[r2SCAN] trigonal K3ScTa2O9 (P-3m1), neutral tantalum vacancy defect, 30-atom cell: density of states within about 0.4 eV of the Fermi level = 0.519 states/eV per atom
[LDA] hexagonal LaZnSi (P6_3/mmc), (11-20)-oriented surface, 8.3 Å film: work function = 3.66 eV
[HSE06] CsRbLi2Cd2Te4 (C222): energy of formation = -1.02 eV/atom
[r2SCAN] tetragonal CoCu3Al5 (I-4m2), (100)-oriented surface, 6.0 Å film (remark: doubtful): work function = 4.29 eV
[HSE06] orthorhombic Zr2PtSi2Ge (Pmn2_1), (100)-oriented surface, 4.0 Å film: density of states within about 0.2 eV of the Fermi level = 0.446 states/eV per atom
[PBEsol] PdNiGe (P4/nmm), Pb substituting for Ni, 1 in 8: density of states within about 0.4 eV of the Fermi level = 0.461 states/eV per atom
[r2SCAN] hexagonal La3IrNi2Zn3 (P-62m), (10-10)-oriented surface, 6.2 Å film: surface energy = 1.14 J/m2
[r2SCAN+SOC] rhombohedral Hf2InN (R3m), (11-20)-oriented surface, 6.4 Å film (remark: doubtful: it includes the strain energy of another functional's geometry): surface energy = 1.78 J/m2
[optB88-vdW] rhombohedral YHfN2 (R-3m), (11-20)-oriented surface, 6.5 Å film: work function = 3.18 eV
[HSE06+D3(BJ)] β-copper monoiodide (P-3m1), bromine substituting for iodine, 1 in 18: computed widest gap near the Fermi level = 2.960 eV, computed gap between filled and empty levels = 2.960 eV; vs measured: undoped CuI (F-43m): band gap 3.0 eV
[HSE06] orthorhombic ScGa3Al2P6 (C222): hole mass (harmonic mean over directions) = 0.490 m_e, energy of mixing from Ga2AlP3 and Sc2AlP3 in the C222 structure = 32.43 meV/atom
[PBEsol] tetragonal Zr2Ge (I4/mcm): volume = 19.5 Å³/atom
[HISS] tetragonal Ba2Pd4CuSn3 (P-4m2), cesium substituting for barium, 1 in 8: density of states within about 0.4 eV of the Fermi level = 0.444 states/eV per atom
[SevenNet-0 (machine-learned potential)] ZrAuIn (P63/mmc), (11-20) surface, 9.6 Å film: surface energy = 0.79 J/m2
[HSE06] monoclinic InAl5As6 (C2), (100)-oriented surface, 12.2 Å film: computed smallest direct gap = 1.747 eV
[r2SCAN] tetragonal ordered Ba0.75Sr0.25InP (I4mm): longitudinal speed of sound in a polycrystal = 3.568 km/s, transverse speed of sound in a polycrystal = 2.026 km/s, elastic Debye temperature = 210.5 K
[HSE06] tetragonal ordered Mg0.5Zn0.5O (P4/nmm), (100)-oriented surface, 6.0 Å film: ionization energy = 5.65 eV
[PBEsol] ilmenite-type lithium metaniobate (R-3), iron substituting for lithium, 1 in 8: net spin moment of the cell = 3 μB, largest spin moment on one atom = 3.140 μB
[TM] rhombohedral PtBi2Se (R-3m), (11-20)-oriented surface, 4.0 Å film (remark: doubtful: it includes the strain energy of another functional's geometry): surface energy = 0.47 J/m2
[HSE06] trigonal niobium(II) sulfide (NbS) (P3m1), cadmium substituting for niobium, 1 in 18: substitution energy = 2.55 eV
[r2SCAN] CaBiSbO4 (Cm): bulk modulus = 47 GPa
[BEEF-vdW] monoclinic AgBS2 (C2/c): computed smallest direct gap = 2.108 eV
[PBEsol] CoPtGe2 (P21/m): density of states within about 0.4 eV of the Fermi level = 0.330 states/eV per atom
[HSE06] hexagonal NbInS2 (P-6m2), (11-20)-oriented surface, 6.6 Å film: density of states within about 0.2 eV of the Fermi level = 0.264 states/eV per atom